LAK on r2SCAN geometries gives an In atom (bonded to 6 O; 3.14 Å from the defect) at interstitial H (charge +1; as a hydroxyl; nearest metals Ga at 2.3 Å, Zn at 2.6 Å, Zn at 2.7 Å, Ga at 2.9 Å and In at 3.1 Å) in low-density a-InGaZnO4 (ρ = 5.53 g/cm³) (remark: such values missed their lab check, which had only other elements; a learned potential made the glass) a quadrupole coupling C_Q of ¹¹⁵In of 242 MHz.